DFT results

- As5 Cs3 O9 (space group #157): LDA harmonic average of the effective mass of holes over crystal directions 1.723 mₑ
- defect chalcopyrite CdIn₂Se₄ (space group #82): r2SCAN harmonic average of the effective mass of holes over crystal directions 0.332 mₑ
- Al1 Lu2 O6 Sc1 (space group #87), pressurized to 4 GPa: r2SCAN (remark: doubtful) harmonic average of the effective mass of holes over crystal directions 1.355 mₑ
- Ge3 O8 Si1 (space group #10): PW91 harmonic average of the effective mass of holes over crystal directions 1.338 mₑ
- Al3 In1 Mg3 O12 Sc2 (space group #8), (001) plane strained biaxially by +1.5%: r2SCAN (remark: doubtful) harmonic average of the effective mass of holes over crystal directions 2.336 mₑ
- Cd3 Mg1 S4 (space group #38): r2SCAN harmonic average of the effective mass of holes over crystal directions 0.488 mₑ
- Cs1 O8 P2 Sb1 (space group #147), under uniaxial strain of -0.8% in the [0001] direction: PBEsol harmonic average of the effective mass of holes over crystal directions 2.276 mₑ, E(ε) − E(0) 0.199 meV/atom, σ_uniaxial (tensile > 0) -0.260 GPa
- tetragonal Sr₂MgWO₆, (001) plane strained biaxially by -1.2%: GLLB-SC (remark: doubtful) harmonic average of the effective mass of holes over crystal directions 2.234 mₑ
- Ga3 Lu1 O6 (space group #146): r2SCAN harmonic average of the effective mass of holes over crystal directions 2.620 mₑ
- Hf1 O6 Pb2 Zr1 (space group #160), under uniaxial strain of +1% in the [112̄0] direction: PBEsol (remark: doubtful) harmonic average of the effective mass of holes over crystal directions 0.826 mₑ
- Mo3 S8 W1 (space group #25), (010) plane strained biaxially by +2%: GFN1-xTB (tight binding) (remark: doubtful: it relaxed to a cell whose proportions differ from the given one's by over 8%) harmonic average of the effective mass of holes over crystal directions 0.871 mₑ, E(ε) − E(0) 8.466 meV/atom, average in-plane stress (tensile positive) 3.736 GPa
- Cd3 Mg1 S2 Se2 (space group #156): PBEsol+U harmonic average of the effective mass of holes over crystal directions 0.351 mₑ
- Hf1 O8 Ti2 V1 (space group #8): PBE (remark: doubtful: the gap is so narrow that the bands may be inverted) harmonic average of the effective mass of holes over crystal directions 2.217 mₑ
- SnGeC2 (space group Cm), -0.5% biaxial strain in the (001) plane: rev-vdW-DF2 harmonic average of the effective mass of holes over crystal directions 0.397 mₑ
- As2 B3 Ga2 N3 (space group #8): PBE harmonic average of the effective mass of holes over crystal directions 0.258 mₑ
- Al1 Ga3 In2 N6 (space group #156): PBE+D3 harmonic average of the effective mass of holes over crystal directions 0.398 mₑ
- O8 Se1 Sn1 Te1 (space group #156), lattice fixed to that of SnMoTeO₈: PBE+D3(BJ) (remark: doubtful) harmonic average of the effective mass of holes over crystal directions 4.667 mₑ
- LuGa2AlS6 (space group R3): MS2 harmonic average of the effective mass of holes over crystal directions 0.960 mₑ
- Al1 Ga1 In2 O6 (space group #187), under uniaxial strain of -1.6% in the [0001] direction: PBEsol+D3(BJ) (remark: doubtful) harmonic average of the effective mass of holes over crystal directions 1.727 mₑ
- Cd2Zn3S3Se2 (space group R3m), +1.6% biaxial strain in the (0001) plane: WC harmonic average of the effective mass of holes over crystal directions 0.325 mₑ
- Hg1 S3 Se1 Zn3 (space group #156): optB88-vdW harmonic average of the effective mass of holes over crystal directions 0.267 mₑ, Hill shear modulus 22.78 GPa, E_VRH 60.74 GPa, C11 88.69 GPa, C12 45.90 GPa
- In1 Nb1 O4 (space group #115), pressurized to 2 GPa: r2SCAN harmonic average of the effective mass of holes over crystal directions 1.528 mₑ
- M'-type YTaO₄, pressurized to 5 GPa: BLYP harmonic average of the effective mass of holes over crystal directions 1.918 mₑ
- Ge1 O4 Si1 (space group #31): PBEsol harmonic average of the effective mass of holes over crystal directions 1.264 mₑ